Calculated properties

Compound  Symmetry  Theory  Crystallographic density D$_{x}$ [g cm⁻³]  ΔE vs. competing phases [meV/atom]  Cohesive energy [eV per atom]
CsEuCl$_{3}$  Pnma, #62  PBE  3.62  -17  3.68
CsRb$_{4}$Br$_{5}$  Cmcm, #63  r2SCAN  3.27  19  3.01